Task: estimate the rev-vdW-DF2//r2SCAN+rVV10 result for the (1̄11) surface of monoclinic HfO₂, bare at first, then loaded with 10.7 HCl per nm² (lateral cell area of 1.31 nm²) (remark: a rebuilt layer, which a real surface needn't reach).
Answer: shift of the vacuum level from the unmodified surface (against the potential deep in the slab) 1.86 eV

Task: estimate the HSE06//r2SCAN+rVV10 result for initially bare α-quartz SiO2(0001), closed by siloxane bridges, after adsorbing 7.0 HF per nm² (1.44 nm² cell) (remark: a rebuilt layer, which a real surface needn't reach).
Answer: shift of the vacuum level from the unmodified surface (against the potential deep in the slab) -0.35 eV

Task: estimate the RPBE//r2SCAN+rVV10 result for Si(100)-(2×1), with one H on each dimer atom, after adsorbing 5.1 HCl per nm² (1.18 nm² cell) (remark: a rebuilt layer, which a real surface needn't reach; r2SCAN+rVV10 missed its lab check on level shifts).
Answer: shift of the vacuum level from the unmodified surface (against the potential deep in the slab) 0.55 eV